| formula | case | method | remark | result |
|---|---|---|---|---|
| elementary step CH3CH(CH3)OH* → CH3C(CH3)OH* + H* on EtCp-covered Ir(111) (1.9 EtCp nm⁻²) | 1.61 nm² of surface per periodic cell | rev-vdW-DF2 | - | transition-state C–H bond length for the bond being broken 1.63 angstrom; magnitude of the TS imaginary frequency with the slab atoms held fixed 801 cm^-1; net atomic Bader charges summed over the adsorbate in the transition state 0.05 e; zero-point vibrational energy correction to the forward reaction barrier -0.18 eV |
| acac(ads) → CH3C(O)CHC(CH2)O(ads) + H(ads) on RuAl(110) with mixed Al/Ru termination | acac: acetylacetonate | rev-vdW-DF2 | - | transition-state C–H bond length for the bond being broken 1.52 angstrom; magnitude of the TS imaginary frequency with the slab atoms held fixed 759 cm^-1; net atomic Bader charges summed over the adsorbate in the transition state -1.90 e; zero-point vibrational energy correction to the forward reaction barrier -0.14 eV |
| reaction Ti(N(CH3)2)4* → Ti(CH3NCH2)(N(CH3)2)3* + H* on Si/Ti-terminated Ti5Si3(0001) | - | rev-vdW-DF2 | the program warned about an electronic state | transition-state C–H bond length for the bond being broken 1.44 angstrom; magnitude of the TS imaginary frequency with the slab atoms held fixed 762 cm^-1; net atomic Bader charges summed over the adsorbate in the transition state -0.78 e; zero-point vibrational energy correction to the forward reaction barrier -0.20 eV |
| reaction Ru(CH3)Cp(CO)2* + O* → Ru(cyclo[CCHCHCHCH])(CH3)(CO)2* + OH* on Ru(0001) precovered with 10.1 O per nm² | 1.59 nm² of surface per periodic cell | rev-vdW-DF2 | - | transition-state C–H bond length for the bond being broken 1.51 angstrom; H-O bond length in the transition state (forming bond) 1.24 angstrom; magnitude of the TS imaginary frequency with the slab atoms held fixed 1340 cm^-1; net atomic Bader charges summed over the adsorbate in the transition state -0.49 e; zero-point vibrational energy correction to the forward reaction barrier -0.17 eV |
| dissociation of adsorbed CH2OH into adsorbed CHOH and H on Mo/Si-terminated tetragonal MoSi2(110) | - | rev-vdW-DF2 | - | transition-state C–H bond length for the bond being broken 1.79 angstrom; magnitude of the TS imaginary frequency with the slab atoms held fixed 573 cm^-1; net atomic Bader charges summed over the adsorbate in the transition state -0.38 e; zero-point vibrational energy correction to the forward reaction barrier -0.17 eV |
| reaction cyclo[CH2CH2CHCHCH]* → CpH* + H* on Al-terminated D023-ZrAl3(110) | - | rev-vdW-DF2 | - | transition-state C–H bond length for the bond being broken 1.65 angstrom; magnitude of the TS imaginary frequency with the slab atoms held fixed 821 cm^-1; net atomic Bader charges summed over the adsorbate in the transition state -0.94 e; zero-point vibrational energy correction to the forward reaction barrier -0.19 eV |
| the reaction CH3CH2I* → CH2CH2I* + H* on Mo(110) precovered with 2.3 (Cp) per nm² | 1.75 nm² cell | rev-vdW-DF2 | the saddle is mainly another motion than the bond's breaking; further bonds break past the saddle | transition-state C–H bond length for the bond being broken 1.16 angstrom; magnitude of the TS imaginary frequency with the slab atoms held fixed 57 cm^-1; net atomic Bader charges summed over the adsorbate in the transition state -0.42 e; zero-point vibrational energy correction to the forward reaction barrier -0.08 eV |